Calculated properties

Task: estimate the harmonic transition-state theory on r²SCAN+rVV10//rev-vdW-DF2 result for the reaction CN* → C* + N* on Al-terminated D023-ZrAl3(110) (remark: the same calculation in rev-vdW-DF2 missed its lab check on barriers).
Answer: log10 of the forward rate constant in s⁻¹ (200 °C) -1.3, log10 of the forward rate constant in s⁻¹ (300 °C) 1.1, log10 of the forward rate constant in s⁻¹ (400 °C) 2.7 and log10 of the backward rate constant in s⁻¹ (300 °C, per site at unit coverages) -3.7

Q: What does r²SCAN on HSE06 geometries give for the (N_O + C_O) complex in monoclinic ZrO2 (space group P21/c) (charge 0, spin 1/2, on the O site with 4 Zr at a mean 2.21 Å and the O site with 3 Zr at a mean 2.09 Å, about C1 symmetry, nucleus: Zr with 5 O at 2.05 to 2.20 Å, 1 N at 2.11 Å and 1 C at 2.17 Å, 2.11 Å from the atom with the most spin) (remark: this charge is never the stable one; the isotropic part is numerically unsure by about 3 MHz; the isotropic part lacks core polarization; in a test radical the isotropic part was over 25% off the all-electron value)?
A: The isotropic ⁹¹Zr hyperfine coupling a is 9.59 MHz.

Q: What does rev-vdW-DF2 give for the reaction Pt(CH2CHCH2)2* → Pt(CH2CHCH2)(CH2CCH2)* + H* on Pt(111) (remark: this method missed its lab check)?
A: The activation barrier from the adsorbed reactant is 0.73 eV and the energy of the transition state relative to the gas-phase reactant is -2.53 eV.

Q: What does DFT (PBEsol) give for the band of the antisymmetric C-H stretch of CH2 bonded to C and Si (mixed with the C-H stretch of CH2 bonded to two C; one mode per cell) at the reacting site before the step O-H* + O-Si(nPr)Cl2* → (O)2Si(nPr)Cl* + HCl (earlier: Si(nPr)Cl3 binds at O-H and loses Cl as HCl) on a-SiO2 surface at a coverage of 4.1 OH/nm² (slab model with a cell area of 1.5 nm²) (remark: not checked against measurements; one small patch, and a learned potential made the glass; rough, from few k-points)?
A: The infrared intensity (per cell, summed over both in-plane directions) is 2.8 km/mol.

Q: What does HISS give for missing N atom near the interface of a HfO2 film on GaN(0001) (0.9 Å into the GaN from interface 2, the N face, (000-1), of GaN against HfO2, total charge +2, reaction: H in the N vacancy → the vacancy + H on a nearby anion) (remark: one path at one site in one model; the products have a lower arrangement; not checked against measurements)?
A: The reverse barrier is 1.25 eV and the reaction energy (final less initial state) is 1.14 eV.

Q: What does ωB97M-V/C-PCM//B3LYP-D4 give for Ge-H bond oxidation by H2O2 with NH3 in aqueous solution, Ge(GeH3)3-H cluster model of germanium (3 more explicit waters, c(etchant) = 1 mol/L, etchant preassembled, oxidation in one step) (remark: this method missed its lab check)?
A: The Gibbs energy of the reactant complex relative to the separated reactants (25 °C) is 41.7 kJ/mol and the Gibbs energy of the product complex relative to the separated reactants (25 °C) is -315.7 kJ/mol.

Q: What does a mean-field microkinetic model on rev-vdW-DF2 (worse than guessing on published processes) give for thermal ALD of Co on Co(0001) from Co(CH2CHCH2)(CO)3, then O2, then NH3 (doses: 10 Pa for 2 s then 100 Pa for 10 s then 100 Pa for 10 s, with 5 s purges) (remark: this model missed its lab check; may miss an oxide, with no Hubbard U; the model has no sink for the precursor's carbon, so any that stays limits growth; saturation is unsure, as dense layers rebuild the surface; self-limited growth)?
A: The net Co growth per cycle (100 °C) is 4.2 atoms/nm², the net Co growth per cycle (200 °C) is 6.2 atoms/nm², the net Co growth per cycle (300 °C) is 6.7 atoms/nm² and the net Co growth per cycle (400 °C) is 11 atoms/nm².

Q: What does harmonic transition-state theory on optB88-vdW//rev-vdW-DF2 give for the dissociation of adsorbed SiI3OH into adsorbed SiI3 and OH on the Si-terminated Mo5Si3(110) surface (remark: the same calculation in rev-vdW-DF2 missed its lab check on barriers; the path may rise further; only an estimate, as no saddle converged)?
A: The log10 of the backward rate constant in s⁻¹ (300 °C, per site at unit coverages) is 2.1 and the log10 of the reaction probability per collision from the gas (300 °C) is 0.0.

Q: What does HSE06 hybrid DFT give for a V_O complex with 2 N replacing 2 neighboring O, near the a-SiO2/a-InGaZnO4 interface (a-InGaZnO4 side of interface 1, d = 1.3 Å) (remark: one site in one model; a metastable level; the glass itself may hold the carrier; the defect moves or rebonds away from this site; a nearby site is lower; a lower state of another sort isn't counted; includes a wider rearrangement of the stack; an unsure charge correction; this method missed its lab check)?
A: The transition level above valence band of amorphous InGaZnO4 (+5/+4) is 2.55 eV.

Task: estimate the r2SCAN meta-GGA result for an In atom (bonded to 6 O; 3.97 Å from the defect) at an O vacancy holding two H (charge 0; as two H on metals; the missing O was bonded to 2 In and 1 Ga; nearest metals Ga at 1.8 Å, In at 2.1 Å, In at 2.5 Å, Ga at 3.0 Å and Zn at 3.0 Å) in amorphous indium gallium zinc oxide with an atomic ratio of In:Ga:Zn = 2:3:1 (remark: not checked against measurements; a learned potential made the glass; with the core hole its sign may differ).
Answer: initial-state In 1s binding-energy shift (relative to its element's mean in the defect-free film) -0.20 eV and initial-state In 1s binding-energy shift (relative to the same atom without the defect) -0.03 eV

Task: estimate the B3LYP-D4/C-PCM with no outer waters result for [Cr(NO3)2(H2O)4]+ (solvent: water) (octahedral, quartet, ligand bound by 2 O; ligand, in any protonation state: nitrate).
Answer: O-H bond length of the most positive H 0.974 Å, zero-point energy 353.4 kJ/mol and coordination number of Cr 6

Task: estimate the TASK on r²SCAN geometries result for GaN (P63mc) with F on 6.25% of the N sites (2.7×10²¹ cm⁻³) (periodic array of neutral dopants, at the undoped r2SCAN lattice, site symmetry m, no spin-orbit coupling) (remark: not checked against measurements; another form is close in energy, and other methods may prefer it).
Answer: calculated mean energy of the impurity band in the gap (above the valence band edge) 1.52 eV, calculated bottom of the impurity band in the gap (above the valence band edge) 0.69 eV, calculated top of the impurity band in the gap (above the valence band edge) 1.91 eV, filling of the impurity band in the gap 100 %, share on F of the impurity band in the gap 10 % and share on F's neighbors of the impurity band in the gap 45 %

Task: estimate the HSE06 ΔSCF on r²SCAN geometries result for a Zn atom (neighbours O at 1.96, 1.96, 1.97 and 2.04 Å; nearest metal Zn at 3.00 Å) in amorphous In-Zn-O with In:Zn = 1:3 (quenched sample no. 6, free of defects) (remark: not checked against measurements; a learned potential made the glass).
Answer: core-level Zn 2p binding-energy shift (relative to its element's mean in the defect-free film) -0.19 eV

Q: What does optB88-vdW//rev-vdW-DF2 give for CH3CH2I(ads) → C2H5(ads) + I(ads) on Ru(0001) at an I precoverage of 4.9 nm⁻² (periodic surface cell of 1.02 square nanometres) (remark: the same calculation in rev-vdW-DF2 missed its lab check on clean surfaces' barriers; any barrier to entering the layer is left out; further bonds break past the saddle)?
A: The energy of the transition state relative to the gas-phase reactant is -0.51 eV.

Q: What does r2SCAN meta-GGA give for O_i at the 90° Si-core Shockley partial in SiC (space group F-43m) (Burgers vector 1/6⟨112⟩, line along ⟨110⟩, glide plane (111), core structure: glide set, with the double-period reconstruction, one defect per 12.3 Å of line) (remark: this method missed its lab check in Si)?
A: The binding energy to the dislocation (positive if they attract, charge 0) is 3.60 eV.

Q: What does RPBE//rev-vdW-DF2 give for the Ni(CH2CHCH2)* + O* → Ni(CH2CHCH)* + OH* step on the (111) surface of Ni (remark: this method puts whole depositions too far uphill)?
A: The reaction energy (each species adsorbed separately) is 0.84 eV.

Task: estimate the ωB97X-D3(BJ) result for the gas-phase CpH elimination InCp + CH3CH2OH → In(CH3CH2O) + HCp.
Answer: In-C distance (reacting bond in the first reactant) 2.59 Å, In-C Mayer bond order (reacting bond in the first reactant) 1.35, Hirshfeld charge on the In in the first reactant 0.23 e, H-O distance (reacting bond in the second reactant) 0.96 Å and H-O Mayer bond order (reacting bond in the second reactant) 0.98

Q: What does r2SCAN meta-GGA give for an O atom (bonded to 3 Ga at 1.89 to 1.90 Å) in amorphous In-Ga oxide (In:Ga = 1:5) (defect-free, quenched sample 4) (remark: such values missed their lab check; a learned potential made the glass)?
A: The quadrupole coupling C_Q of ¹⁷O is 4.71 MHz and the field-gradient asymmetry η is 0.39.

Q: What does HSE06 (relaxed in HSE06) give for F on O's site in amorphous Ga-Zn oxide (Ga:Zn = 5:1) (at an O site originally bonded to Ga at 1.79 Å, Ga at 1.88 Å, Ga at 1.91 Å) (remark: a learned potential made the glass; not checked against measurements; one site in one model; it settled at another place or with other bonds)?
A: The Fermi level, counted upwards from the conduction band minimum, at which the ion takes two electrons and parts into a neutral O vacancy and a distant ion (charge +1) is -0.54 eV.

Task: estimate the r²SCAN ΔSCF on r²SCAN+rVV10 geometries result for an Al atom (in C2H6Al; bonded to 2 C, and to F and O of the surface) of reacted AlMe2Cl (split into C2H6Al (on F, O and Zn) and Cl (on Zn)) on fluorinated wurtzite ZnO(10-10) with 11.9 F per nm² (surface coverage 0.75 nm⁻²) (remark: not checked against measurements; the surface is metastable, as it has a lower form; other products may be lower).
Answer: core-level Al 2p3/2 binding-energy shift (relative to Al bonded to 2 C and Cl in gaseous AlMe2Cl) -0.44 eV, initial-state part of the Al 2p3/2 shift (relative to Al bonded to 2 C and Cl in gaseous AlMe2Cl) 0.76 eV and final-state (screening) part of the Al 2p3/2 shift (relative to Al bonded to 2 C and Cl in gaseous AlMe2Cl) -1.20 eV

Task: estimate the HSE06 on r²SCAN geometries result for an O atom (bonded to 3 Ga; 3.05 Å from the defect) at an O vacancy (charge +2; the missing O was bonded to 3 Ga; nearest metals Ga at 1.6 Å, Ga at 2.3 Å, Ga at 3.0 Å, Ga at 3.2 Å and Ga at 3.3 Å) in amorphous indium gallium zinc oxide with an atomic ratio of In:Ga:Zn = 1:4:1 (remark: such values missed their lab check; a learned potential made the glass; includes a lasting rearrangement of the glass).
Answer: quadrupole coupling C_Q of ¹⁷O 5.65 MHz

Q: What does RPBE//rev-vdW-DF2 give for the reaction SiH3Cl* → SiH3* + Cl* on Si-terminated tetragonal MoSi2(112) precovered with 1.8 C6H6 per nm² (periodic surface cell of 1.65 square nanometres)?
A: The energy of the transition state relative to the gas-phase reactant is 0.99 eV.

Task: estimate the HSE06 hybrid DFT result for N substituting for O in a Mo(110)/monoclinic HfO2(010)/Mo(110) stack (interface 1, m-HfO2 side, 4.4 Å from the electrode's surface plane, site bonded to 3 Hf, 9.4×10¹³ /cm²) (remark: one site in one model; not checked against measurements).
Answer: formation energy at the electrode's Fermi level (against N2 molecules and O2 molecules) 3.40 eV

Task: estimate the r²SCAN molecular dynamics result for one impact of a neutral 15 eV Ar atom on clean W(110) dosed with 14.2 O atoms per nm² (incident along the normal, on a line that passes 1.43 Å from O 1.2 Å above the top and 1.75 Å from O 1.2 Å above the top, slab at 0 K) (remark: one trajectory, not a mean).
Answer: kinetic energy of the atoms that stay (at the run's end, after 304 fs) 3.86 eV, gain in potential energy (at the run's end, after 304 fs) 3.70 eV and energy carried off by the damping that stands for the surrounding solid (at the run's end, after 304 fs) 1.27 eV

Task: estimate the HSE06 on r²SCAN geometries result for CdTe (F-43m) with Al on 3.12% of the Cd sites (4.5×10²⁰ cm⁻³) (periodic array of neutral dopants, at the undoped r2SCAN+rVV10 lattice, no spin-orbit coupling) (remark: not checked against measurements; the sampled k-points may miss some valleys).
Answer: Fermi level above the conduction band edge (undoped host with as many electrons in jellium) 1.051 eV

Task: estimate the HSE06 on r²SCAN geometries result for an O atom (bonded to 1 In and 2 Ga; 3.82 Å from the defect) at an O vacancy (charge 0; the missing O was bonded to 1 In and 2 Ga; nearest metals In at 1.7 Å, Ga at 1.8 Å, Ga at 2.6 Å, Ga at 3.1 Å and In at 3.8 Å) in amorphous In-Ga-Zn oxide (In:Ga:Zn = 3:2:1) (remark: such values missed their lab check; a learned potential made the glass).
Answer: quadrupole coupling C_Q of ¹⁷O 6.23 MHz

Task: estimate the r2SCAN meta-GGA result for V_Ga near the HfO2/(110)-oriented GaAs interface (1.1 Å into the GaAs from interface 2, the lower (110) face of GaAs against HfO2, at a site bonded to 3 As + 1 O, Fermi level at the VBM of GaAs, against α-Ga) (remark: one site in one model; the defect moves or rebonds away from this site; not checked against measurements).
Answer: formation energy (charge +1) 2.85 eV, formation energy (charge 0) 2.49 eV and formation energy (charge -1) 2.41 eV

Task: estimate the HSE06 on r²SCAN geometries result for Zn_i at the 30° Al-core Shockley partial in AlAs (space group F-43m) (Burgers vector 1/6⟨112⟩, line along ⟨110⟩, glide plane (111), core structure: glide set, with its core atoms paired along the line, one defect per 16.1 Å of line) (remark: not checked against measurements).
Answer: most stable charge state (at the core, Fermi level at mid-gap) 2 e, most stable charge state (in the bulk, Fermi level at mid-gap) 2 e and transition level above the bulk valence band (+2/0, in the bulk) 1.34 eV

Task: estimate the r2SCAN meta-GGA result for C on N's site with added H near the interface of Al2O3 on GaN(0001) (N-face GaN(000-1)/Al2O3, interface no. 2, 6.1 Å on the GaN side) (remark: one site in one model; shallow levels aren't counted).
Answer: stable charge across the gap of GaN 0.00 e

Task: estimate the HSE06 hybrid DFT result for the (Mg_Si + C_N) complex in β-Si3N4 (ground-state configuration in each charge state) (remark: the pair may not be bound; the supercell may bias an open shell's anisotropy; not checked against measurements).
Answer: change in formation energy at a hydrostatic volume change of -1.5% (charge -2, Fermi level at the valence band top) 324 meV, change in formation energy at a hydrostatic volume change of +1.5% (charge -2, Fermi level at the valence band top) -325 meV, change in formation energy at -2% biaxial strain in the (001) plane (charge -2, Fermi level at the valence band top) 490 meV, change in formation energy at +2% biaxial strain in the (001) plane (charge -2, Fermi level at the valence band top) -555 meV, change in formation energy at -1% strain under uniaxial stress along [100] in the most favourable orientation (charge -2, Fermi level at the valence band top) 27 meV and change in formation energy at +1% strain under uniaxial stress along [100] in the most favourable orientation (charge -2, Fermi level at the valence band top) -122 meV

Task: estimate the r2SCAN meta-GGA result for CoAl (space group Pm-3m) (under uniaxial strain perpendicular to (111), in-plane lattice parameters fixed) (remark: run without spin, though a magnetic state lies lower at the highest stress).
Answer: true tensile stress (at 18% tensile strain) 34.9 GPa, true tensile stress (at 21% tensile strain) 36.1 GPa, true tensile stress (at 24% tensile strain) 36.8 GPa, true tensile stress (at 27% tensile strain) 37.0 GPa, true tensile stress (at 30% tensile strain) 36.9 GPa and true tensile stress (at 33% tensile strain) 36.6 GPa

Task: estimate the TASK result for an N dangling bond (backed by two Al and one Ga) with Se in place of the N near the interface of Si3N4 on the polar faces of Al0.25Ga0.75N (1.0 Å into the Al0.25Ga0.75N from interface 2, the N face, (000-1), of Al0.25Ga0.75N against Si3N4) (remark: one site in one model; shallow levels aren't counted; the carrier is trapped on other atoms nearby; its depth differs with its charge).
Answer: stable charge with the Fermi level at the VBM of Al0.25Ga0.75N 2 e and stable charge with the Fermi level at the CBM of Al0.25Ga0.75N 0.00 e